Task: estimate the HISS result for the B_Ga–Li_Ga pair in hexagonal gallium mononitride (total magnetic moment 0 μB for q = 0 and 1 μB for q = -1) (remark: the same atoms are lower as another defect; a lower electronic state was found; the carrier changes its orbital on the way; one vibration describes it poorly; such barriers missed their lab check, and real ones can be far lower).
Answer: classical capture barrier from the configuration-coordinate curves (hole capture at charge -1) 0.49 eV

Q: What does PBE0-D3(BJ)//ωB97X-D3(BJ) give for the homogeneous gas-phase protolytic reaction between TaBr2F3 and HF producing TaBrF4 and HBr (remark: the same calculation in ωB97M-V missed its lab check on transition metals' reaction enthalpies)?
A: The reaction enthalpy at 298 K is -27.8 kJ/mol.

Q: What does PBEsol on HSE06 geometries give for the Zn_Si–Cr_i pair in diamond cubic elemental silicon (Fd-3m) (charge 0, spin 2, about Cs symmetry, nucleus: Si with 4 Si at 2.33 to 2.36 Å, 4.86 Å from the atom with the most spin, mean of 2 alike)?
A: The net spin on the atom (in its Voronoi cell) is 0.025 electrons.

Task: estimate the optB86b-vdW result for a BP/WSSe heterobilayer (BP above, WSSe ordered S–W–Se bottom to top) in the AbA Ca stacking (site letters run upward, cations lowercase and anions uppercase, layers constrained to equal in-plane lattice constants) (remark: not checked against measurements; sensitive to the choice of valence shells).
Answer: energy relative to AbA Bc stacking 46.38 meV per unit cell and interlayer spacing between the facing atomic planes 3.667 Å

Task: estimate the DFT (r2SCAN) result for an O atom (bonded to 2 In and 2 Zn; 2.80 Å from the defect) at an O vacancy holding two H (charge +2; as one H on metal and a hydroxyl; the missing O was bonded to 1 In and 3 Zn; nearest metals Zn at 1.9 Å, Zn at 2.0 Å, In at 2.2 Å, Zn at 2.2 Å and Zn at 2.8 Å) in amorphous indium-zinc oxide (1:2 In:Zn) (remark: not checked against measurements; a learned potential made the glass; without the cell's charged background, about 0.2 eV higher per unit of positive charge; with the core hole its sign may differ).
Answer: initial-state O 1s binding-energy shift (relative to its element's mean in the defect-free film) 0.16 eV and initial-state O 1s binding-energy shift (relative to the same atom without the defect) 0.03 eV

Q: What does DFT (r2SCAN) give for interstitial Ag in Zn4SeS3 (P-43m) (an ordered alloy)?
A: The Bader charge of the Ag atom (defect charge +1) is 0.35 e and the Bader charge of the Ag atom (defect charge -1) is 0.31 e.

Task: estimate the DFT (r2SCAN) result for brittle cleavage along a (0001) sheet of Cd solutes occupying Ru lattice sites in elemental ruthenium (P63/mmc) (3.95 Cd atoms/nm² (1 per 4 primitive surface cells), charge-neutral supercell, cleaved between atomic layers 2.13 Å apart) (remark: r2SCAN probably overstates the clean faces' magnetism).
Answer: rigid separation energy (at a rigid opening of 0.25 Å) 0.398 J/m², rigid separation energy (at a rigid opening of 0.45 Å) 0.982 J/m², rigid separation energy (at a rigid opening of 0.54 Å) 1.270 J/m², rigid separation energy (at a rigid opening of 0.65 Å) 1.622 J/m², rigid separation energy (at a rigid opening of 0.9 Å) 2.370 J/m² and rigid separation energy (at a rigid opening of 1.4 Å) 3.492 J/m²

Task: estimate the r2SCAN+rVV10 result for a neutral As atom on N's site in AlN(000-1) under H coverage (3/4 of top-layer atoms capped by H, 1.00 nm² supercell) (remark: includes a rearrangement of the surface; its k-points omit Γ, so the gap may be too wide).
Answer: highest occupied level of the slab (with As in the top atomic layer (a covered site), relative to vacuum) -4.47 eV, lowest unoccupied level of the slab (with As in the top atomic layer (a covered site), relative to vacuum) -0.94 eV, highest occupied level of the slab (with As in the top atomic layer (a threefold site), relative to vacuum) -4.68 eV and lowest unoccupied level of the slab (with As in the top atomic layer (a threefold site), relative to vacuum) -0.94 eV

Task: estimate the DFT (r2SCAN) result for N replacing O, plus added H, near the interface of an amorphous HfO2 layer on amorphous InGaZn4O7 (0.5 Å into the a-InGaZn4O7 from interface 1) (remark: one site in one model; the defect moves or rebonds away from this site; the passivant doesn't stay bonded at the defect; includes a wider rearrangement of the stack; its depth differs with its charge; not checked against measurements).
Answer: passivation reaction energy (negative if exothermic) exchanging atoms with H2 molecules (Fermi level at mid-gap of amorphous InGaZn4O7) -1.06 eV

Q: What does hybrid DFT (HSE06) give for near-interface O vacancy in Al2O3/Ge(001) (0.4 Å into the amorphous Al2O3 film, measured from interface 1 (top (001) surface of Ge in contact with Al2O3), mixed-coordination site (1 Al, 2 Ge)) (remark: one site in one model; one charge is only metastable; includes a wider rearrangement of the stack; the carrier is trapped on other atoms nearby; its rebonding leaves an atom further out short of a bond; not converged with the cell's size; this method missed its lab check)?
A: The transition level above valence band of amorphous Al2O3 (0/-2) is 3.16 eV and the transition level below conduction band of amorphous Al2O3 (0/-2) is 2.28 eV.

Task: estimate the r2SCAN + Kubo-Greenwood on PBEsol geometries result for a random distribution of Mo on the Zr sublattice of zirconium(III) nitride (Fm-3m) (mean over directions with stationary atoms, defect-to-lattice-site ratio 12.0:100, or 24% of the zirconium positions).
Answer: residual resistivity 256 μΩ cm and residual resistivity per defect concentration 21 μΩ cm per % of sites

Q: What does DFT (PBEsol) give for the band of the antisymmetric Si-C stretch of CH3 bonded to Si (mixed with the rock of CH3 bonded to Si; one mode per cell) at the reacting site after the step SiMe3(NMe2) → SiMe3* + NMe2* on bare Cu(110) surface (simulation cell of 1.1 nm²) (remark: such values missed their lab check in r2SCAN+rVV10; the product may have lower forms)?
A: The harmonic wavenumber is 647 cm-1.

Q: What does hybrid DFT (HSE06) give for Al on Si's site with added H near the interface of nitrided SiO2 on the polar faces of 4H-SiC (interface 1, nitrided SiO2 against the Si face ((0001)) of 4H-SiC, 5.8 Å into the 4H-SiC) (remark: one site in one model; this method missed its lab check)?
A: The isotropic H-1 hyperfine coupling of the atom with the most spin (charge state -1) is 1040.7 MHz.

Task: estimate the DFT (r2SCAN) result for a Zn atom (bonded to 4 O; 3.41 Å from the defect) at an O vacancy holding two H (charge +2; as one H on metal and a hydroxyl; the missing O was bonded to 2 Ga and 1 Zn; nearest metals Ga at 1.7 Å, Ga at 1.9 Å, Zn at 2.3 Å, Zn at 2.7 Å and Ga at 3.4 Å) in amorphous gallium-zinc oxide (1:1 Ga:Zn) (remark: such values missed their lab check; a learned potential made the glass).
Answer: quadrupole coupling C_Q of ⁶⁷Zn -29.4 MHz and field-gradient asymmetry η 0.83

Q: What does harmonic transition-state theory on optB88-vdW//rev-vdW-DF2 give for the reaction Ni(CH2CHCH2)(Cp)* → Ni(Cp)* + CH2CHCH2* on Si-terminated NiSi2(111) precovered with 5.2 H per nm² (A = 1.15 nm²) (remark: the same calculation in rev-vdW-DF2 missed its lab check on clean surfaces' barriers; the layer rearranges into a higher form than its reference, and a lower one may exist; DFT didn't follow the whole path; may be too fast, as any rise to the separated fragments isn't counted)?
A: The log10 of the forward rate constant in s⁻¹ (200 °C) is 8.9, the log10 of the forward rate constant in s⁻¹ (300 °C) is 9.8, the log10 of the forward rate constant in s⁻¹ (400 °C) is 10.4 and the log10 of the reaction probability per collision from the gas (300 °C, if the layer doesn't block it) is 0.0.

Task: estimate the HSE06 (relaxed in HSE06) result for interstitial H in amorphous In-Sn-O with an In/Sn atomic ratio of 9/1 (EF at the CBM, referenced to ½H2) (remark: a learned potential made the glass; not checked against measurements).
Answer: standard deviation over sites of the formation energy (charge +1) 0.17 eV and standard deviation over sites of the formation energy (charge -1, counting only the hydride at -1) 0.29 eV

Q: What does HSE06-D3(BJ)//r2SCAN+rVV10 give for the etch step (*O)SiF3 + HF(g) → *OH + SiF4(g) (HF breaking the last Si-O back bond, with a neighbouring group of the surface as the proton's relay; once the site has reacted with 2 HF) on amorphous SiO2 with 1.4 free OH per nm² (at the Si that starts bonded to F at 1.56, F at 1.57, F at 1.58 and O at 1.59 Å, whose 1.59 Å bond breaks, 1.45 nm² cell) (remark: one patch of a glass that a learned potential made; one site of one small amorphous model; the saddle covers only a later part of the step; the surface is metastable, as it has a lower form)?
A: The calculated gap of the thin slab with its surface states (at the transition state) is 6.70 eV.

Task: estimate the r2SCAN-D4/SMD//B3LYP-D4 result for Si-Br bond scission by HF in the halogen-etched Si model cluster Si(SiH3)3-Br in water (6 additional explicit water molecules, 1 M etchant, associative mechanism) (remark: this method missed its lab check; no saddle was found, so a constrained structure stands in for it).
Answer: Gibbs energy of the first transition state relative to the separated reactants (Si-F forms, 25 °C) 32.0 kJ/mol

Task: estimate the transition-state theory with Eckart tunneling on PBE0-D3(BJ)//ωB97X-D3(BJ) result for the vapor-phase ligand metathesis of SnH3Cl with AlH3 giving SnH4 and AlH2Cl (remark: not checked against measurements; overstated, as the saddle lies below the reactants).
Answer: log10 of the rate constant in cm³ molecule⁻¹ s⁻¹ (100 °C, high-pressure limit) -9.4, log10 of the rate constant in cm³ molecule⁻¹ s⁻¹ (200 °C, high-pressure limit) -9.3, log10 of the rate constant in cm³ molecule⁻¹ s⁻¹ (300 °C, high-pressure limit) -9.4 and log10 of the rate constant in cm³ molecule⁻¹ s⁻¹ (400 °C, high-pressure limit) -9.5

Q: What does DFT-LDA give for Ruddlesden-Popper Sr5Ti4O13 with 1 Ba for Sr in 2 formula units (stress-free, space group C2, the ideal Ruddlesden-Popper cell's axes a ≤ b) (remark: the same calculation in r2SCAN+rVV10 missed its lab check; functionals disagree on whether it's polar)?
A: The soft-mode frequency along a is 50 cm-1, the soft-mode frequency along b is 50 cm-1, the soft-mode frequency along c is 178 cm-1, the soft-mode share of the ionic permittivity along a is 0.12, the soft-mode share of the ionic permittivity along b is 0.47 and the soft-mode share of the ionic permittivity along c is 0.14.

Task: estimate the transition-state theory on PBEsol result for a single Ni atom adsorbed on Au(111) at a biaxial strain of −3% (remark: not checked against measurements; the adatom is metastable, as it's lower once it enters or rearranges the surface; the prefactor is assumed, and may be tenfold off).
Answer: rate per path of hopping in the easiest direction (25 °C) 1.3e+11 s⁻¹ and rate per path of hopping in the easiest direction (100 °C) 3.5e+11 s⁻¹

Task: estimate the DFT (r2SCAN) result for the (0001) moly disilicide surface (P6222) (C40, 19.7 Å slab model, (1×1) relaxed, interlayer d = 2.19 Å at the cleavage plane, Mo and Si in both terminating layers, Mo at 0.20 Å under the highest surface atom) (remark: treated as a metal, though r2SCAN gives it a small gap).
Answer: outward displacement from the bulk site -0.17 Å, lateral displacement from the bulk site 0.00 Å, Bader charge 0.15 e and shortest Mo-Si distance 2.436 Å

Task: estimate the PBEsol on r2SCAN geometries result for Os_C in titanium carbosilicide (P63/mmc) (remark: not checked against measurements).
Answer: solution energy (against bulk Os and diamond) 6.64 eV

Q: What does RPBE//r2SCAN+rVV10 give for the reaction YH* + F* + H2(g) → YH2* + HF(g) at a top Y atom (originally bonded to 3 O and 3 F) on fluorinated bixbyite Y2O3(111), with 3.1 F per nm² (1.94 nm² cell) (remark: not checked against measurements)?
A: The reaction energy of the ligand's uptake is 2.18 eV.